At the DFT (r2SCAN) level, CoZnGa in Pmmm shows an imaginary part of the interband dielectric function at 3 eV of 10 and an imaginary part of the interband dielectric function at 5 eV of 10.
At the DFT (r2SCAN) level, MnFeNiAl in F4̄3m shows an imaginary part of the interband dielectric function at 0.5 eV of 80, an imaginary part of the interband dielectric function at 0.75 eV of 38, an imaginary part of the interband dielectric function at 1 eV of 19, an imaginary part of the interband dielectric function at 1.25 eV of 19, an imaginary part of the interband dielectric function at 1.5 eV of 25 and an imaginary part of the interband dielectric function at 2 eV of 23.
According to DFT (r2SCAN), Ni₃InSnSe₂ in R3̄m has an imaginary part of the interband dielectric function at 3 eV of 14 and an imaginary part of the interband dielectric function at 5 eV of 11.
According to DFT (r2SCAN), Ca₃Ga₂ in C2/c has an imaginary part of the interband dielectric function at 3 eV of 5.4 and an imaginary part of the interband dielectric function at 5 eV of 5.5.
According to DFT (r2SCAN), Sc₃GeTe₂ in C2/c has an imaginary part of the interband dielectric function at 0.5 eV of 3.2, an imaginary part of the interband dielectric function at 0.75 eV of 5.6, an imaginary part of the interband dielectric function at 1 eV of 4.8, an imaginary part of the interband dielectric function at 1.25 eV of 8.4, an imaginary part of the interband dielectric function at 1.5 eV of 11 and an imaginary part of the interband dielectric function at 2 eV of 11.
At the DFT (r2SCAN) level, La₅Pd₅Ag₂ in C2/m shows an imaginary part of the interband dielectric function at 3 eV of 11 and an imaginary part of the interband dielectric function at 5 eV of 6.6.
According to DFT (r2SCAN), Y2Al3Si4 in Cmce has an imaginary part of the interband dielectric function at 0.5 eV of 61, an imaginary part of the interband dielectric function at 0.75 eV of 54, an imaginary part of the interband dielectric function at 1 eV of 48, an imaginary part of the interband dielectric function at 1.25 eV of 42, an imaginary part of the interband dielectric function at 1.5 eV of 40 and an imaginary part of the interband dielectric function at 2 eV of 38.
According to r2SCAN+rVV10, HfPoS in P3m1 has an imaginary part of the interband dielectric function at 3 eV of 6.3 and an imaginary part of the interband dielectric function at 5 eV of 7.6.
At the DFT (r2SCAN) level, Sc2SbP in R-3m shows an imaginary part of the interband dielectric function at 0.5 eV of 10, an imaginary part of the interband dielectric function at 0.75 eV of 12, an imaginary part of the interband dielectric function at 1 eV of 12, an imaginary part of the interband dielectric function at 1.25 eV of 14, an imaginary part of the interband dielectric function at 1.5 eV of 14 and an imaginary part of the interband dielectric function at 2 eV of 11.
According to DFT (r2SCAN), ScMgGe in P6̄2m has an imaginary part of the interband dielectric function at 3 eV of 19 and an imaginary part of the interband dielectric function at 5 eV of 9.8.
At the DFT (r2SCAN) level, Mg6PtIn in R-3m shows an imaginary part of the interband dielectric function at 0.5 eV of 67, an imaginary part of the interband dielectric function at 0.75 eV of 46, an imaginary part of the interband dielectric function at 1 eV of 34, an imaginary part of the interband dielectric function at 1.25 eV of 32, an imaginary part of the interband dielectric function at 1.5 eV of 49 and an imaginary part of the interband dielectric function at 2 eV of 25.
At the DFT (r2SCAN) level, Ti₂Co₂Pt₂ZnAl in P4̄m2 shows an imaginary part of the interband dielectric function at 0.5 eV of 19, an imaginary part of the interband dielectric function at 0.75 eV of 11, an imaginary part of the interband dielectric function at 1 eV of 17, an imaginary part of the interband dielectric function at 1.25 eV of 20, an imaginary part of the interband dielectric function at 1.5 eV of 18 and an imaginary part of the interband dielectric function at 2 eV of 23.
At the DFT (r2SCAN) level, Zn₅Ga₂ in I4/mmm shows an imaginary part of the interband dielectric function at 0.5 eV of 181, an imaginary part of the interband dielectric function at 0.75 eV of 121, an imaginary part of the interband dielectric function at 1 eV of 58, an imaginary part of the interband dielectric function at 1.25 eV of 32, an imaginary part of the interband dielectric function at 1.5 eV of 26 and an imaginary part of the interband dielectric function at 2 eV of 21.
At the DFT (r2SCAN) level, Sc6SbAs3S2 in C2/m shows an imaginary part of the interband dielectric function at 3 eV of 10 and an imaginary part of the interband dielectric function at 5 eV of 8.4.
At the DFT (r2SCAN) level, BaMgPdAg in R3m shows an imaginary part of the interband dielectric function at 0.5 eV of 58, an imaginary part of the interband dielectric function at 0.75 eV of 49, an imaginary part of the interband dielectric function at 1 eV of 30, an imaginary part of the interband dielectric function at 1.25 eV of 17, an imaginary part of the interband dielectric function at 1.5 eV of 12 and an imaginary part of the interband dielectric function at 2 eV of 6.4.
According to DFT (r2SCAN), ScAu₅Zn₆ in Immm has an imaginary part of the interband dielectric function at 3 eV of 11 and an imaginary part of the interband dielectric function at 5 eV of 4.8.